* tetragonal V$_3$Rb$_2$O$_8$ (P4bm): harmonic phonons (r2SCAN+U, with PBEsol+U's Born charges) 1D u$_{rms}$(O) at 298 K (r2SCAN+U) 0.145 Å, O phonon band center from r2SCAN+U 422 cm-1